DFT results

| Formula | Space group | System | Functional | Remark | Result | measured |
|---|---|---|---|---|---|---|
| monoclinic ordered Ge0.5Si0.5O2 | C2 | -1% [001] uniaxial strain | PBEsol | - | lattice parameter a 8.950 Å; b 5.059 Å; c-axis length 8.340 Å; mass density 2.898 g/cm3; mean nearest-neighbor separation 1.674 Å; smallest first-neighbour distance of silicon 1.618 Å | - |
| rhombohedral ordered Ge1.5Si1.5N4 | R3 | biaxially strained by +2.4% in the (10-10) plane | PBE | - | average of the two in-plane principal stresses (tension taken as positive) 10.01 GPa | - |
| monoclinic BaCaHf2O6 | Pm | uniaxial ε_[010] = +2.25%, ε⊥ = 0 | PET-MAD-S 1.6 (machine-learned potential) | - | strain-induced change in total energy 6.068 meV atom⁻¹; σ_uniaxial (tensile > 0) 6.012 GPa | - |
| FeNiO2 | P3m1 | -1.2% biaxial strain in the (0001) plane | PBE | doubtful | N(E) within ~0.4 eV of EF 0.977 states/eV per atom; spin polarization near the Fermi level -51.53 %; strain-induced change in total energy 7.582 meV atom⁻¹ | - |
| Ruddlesden–Popper Sr2FeO3F | - | - | PBE+U | - | lattice parameter a 3.909 Å; c-axis length 13.27 Å | a = 3.866, c = 13.177 Å |
| rhombohedral ScBiAl2O6 | R3 | biaxially strained by +1% in the (0001) plane | SevenNet-l3i5 (machine-learned potential) | - | strain-induced change in total energy 2.650 meV atom⁻¹; average of the two in-plane principal stresses (tension taken as positive) 3.943 GPa | - |
| SiO2 | Fd-3m | +3.6% uniaxial strain along [001] | PBE+D3(BJ) | - | strain-induced change in total energy 5.722 meV atom⁻¹; σ_uniaxial (tensile > 0) 3.120 GPa | - |
| rhombohedral CsLaS2 | R-3m | biaxially strained by +1% in the (0001) plane | PBE | - | cell volume per atom 33.5 A^3/atom | - |